{"compound": "amorphous InGaZnO4 (cooled at 270 K/ps)", "system": "O atom (bonded to 1 Ga and 3 Zn; 3.44 Å from the defect) at interstitial H (charge +1; as a hydroxyl; nearest metals Zn at 2.2 Å, Ga at 2.4 Å, Zn at 2.6 Å, Zn at 2.7 Å and In at 2.7 Å)", "method": "HSE06 on r2SCAN geometries", "remark": "such values missed their lab check; a learned potential made the glass", "¹⁷O quadrupolar coupling constant C_Q [MHz]": -1.29}
{"compound": "amorphous indium-zinc oxide (5:1 In:Zn)", "system": "O atom (bonded to 3 In; 3.91 Å from the defect) at interstitial H (charge -1; as a hydroxyl; nearest metals Zn at 2.4 Å, Zn at 2.5 Å, In at 2.7 Å, In at 2.7 Å and In at 3.5 Å)", "method": "LAK on r2SCAN geometries", "remark": "such values missed their lab check; a learned potential made the glass; it may ionize in a larger cell; metals trap two of the electrons, and in HSE06 such forms are almost never as stable as charge +1; includes a lasting rearrangement of the glass", "¹⁷O quadrupolar coupling constant C_Q [MHz]": 5.37}
{"compound": "a-InGaZnO (In:Ga:Zn = 3:1:1)", "system": "O atom (bonded to 2 In and 2 Ga; to 1 In and 2 Ga without the defect; 3.44 Å from the defect) at an O vacancy (charge +2; the missing O was bonded to 2 In and 2 Zn; nearest metals Zn at 2.2 Å, In at 2.4 Å, In at 2.5 Å, Zn at 2.7 Å and Ga at 3.4 Å)", "method": "LAK on r2SCAN geometries", "remark": "such values missed their lab check; a learned potential made the glass", "¹⁷O quadrupolar coupling constant C_Q [MHz]": 2.38}
{"compound": "a-InGaZnO (In:Ga:Zn = 3:1:2)", "system": "O atom (bonded to 3 In at 2.02 to 2.23 Å), quenched structure 6, no defects", "method": "r2SCAN with semicore states", "remark": "such values missed their lab check; a learned potential made the glass", "¹⁷O quadrupolar coupling constant C_Q [MHz]": 4.23}
{"compound": "a-InGaZnO (In:Ga:Zn = 10:1:1)", "system": "O atom (bonded to 4 In at 2.22 to 2.29 Å), quenched structure 3, no defects", "method": "LAK on r2SCAN geometries", "remark": "such values missed their lab check; a learned potential made the glass", "¹⁷O quadrupolar coupling constant C_Q [MHz]": -2.60}
{"compound": "a-InGaZnO (In:Ga:Zn = 1:4:1)", "system": "O atom (bonded to 2 Ga and 1 Zn at 1.83 to 1.90 Å), quenched structure 1, no defects", "method": "HSE06 on r2SCAN geometries", "remark": "such values missed their lab check; a learned potential made the glass; the sign means little, as η is near 1", "¹⁷O quadrupolar coupling constant C_Q [MHz]": -5.02}
{"compound": "amorphous In-Ga-Zn oxide (In:Ga:Zn = 1:3:2)", "system": "O atom (bonded to 3 Ga; to 3 Ga and 1 Zn without the defect; 3.66 Å from the defect) at an O vacancy (charge +2; the missing O was bonded to 3 Ga; nearest metals Ga at 1.7 Å, Ga at 1.9 Å, Zn at 3.1 Å, Zn at 3.3 Å and Ga at 3.4 Å)", "method": "LAK on r2SCAN geometries", "remark": "such values missed their lab check; a learned potential made the glass; includes a lasting rearrangement of the glass", "¹⁷O quadrupolar coupling constant C_Q [MHz]": 3.65}
{"compound": "a-InGaZnO (In:Ga:Zn = 4:2:3)", "system": "O atom (bonded to 2 Ga and 1 Zn; 3.93 Å from the defect) at interstitial H (charge -1; as a hydroxyl; nearest metals Ga at 2.4 Å, Zn at 2.6 Å, Zn at 2.8 Å, In at 2.9 Å and Ga at 3.0 Å)", "method": "LAK on r2SCAN geometries", "remark": "such values missed their lab check; a learned potential made the glass; metals trap two of the electrons, and in HSE06 such forms are almost never as stable as charge +1", "¹⁷O quadrupolar coupling constant C_Q [MHz]": 4.08}
{"compound": "a-InGaZnO (In:Ga:Zn = 2:1:3)", "system": "O atom (bonded to 2 In, 1 Ga and 1 Zn; 2.62 Å from the defect) at interstitial H (charge +1; as a hydroxyl; nearest metals Ga at 2.4 Å, In at 2.6 Å, In at 2.7 Å, In at 2.8 Å and In at 3.1 Å)", "method": "HSE06 on r2SCAN geometries", "remark": "such values missed their lab check; a learned potential made the glass", "¹⁷O quadrupolar coupling constant C_Q [MHz]": -2.86}
{"compound": "amorphous Ga-Zn oxide (Ga:Zn = 1:5)", "system": "O atom (bonded to 4 Zn; 3.94 Å from the defect) at an O vacancy (charge 0; the missing O was bonded to 4 Zn; nearest metals Zn at 1.5 Å, Zn at 1.7 Å, Zn at 2.0 Å, Zn at 2.1 Å and Zn at 2.8 Å)", "method": "r²SCAN", "remark": "such values missed their lab check; a learned potential made the glass", "¹⁷O quadrupolar coupling constant C_Q [MHz]": -1.90, "asymmetry η_Q of the quadrupole coupling tensor": 0.25}
{"compound": "a-InGaZnO (In:Ga:Zn = 1:1:2)", "system": "O atom (bonded to 1 In and 3 Zn; 3.52 Å from the defect) at interstitial H (charge +1; as a hydroxyl; nearest metals Zn at 2.3 Å, In at 2.5 Å, Zn at 2.6 Å, In at 2.7 Å and Zn at 3.2 Å)", "method": "r²SCAN", "remark": "such values missed their lab check; a learned potential made the glass", "¹⁷O quadrupolar coupling constant C_Q [MHz]": 1.24, "asymmetry η_Q of the quadrupole coupling tensor": 0.20}